{"formula": "trigonal Co₅P₂Si", "sg": "P-3m1", "xc": "r2SCAN+rVV10", "magnetization M [μ_B/atom]": 0.0}
{"formula": "tetragonal MnPt intermetallic", "sg": "P4/mmm", "case": "(102) surface plane", "xc": "r²SCAN", "surface formation energy [J/m^2]": 2.1}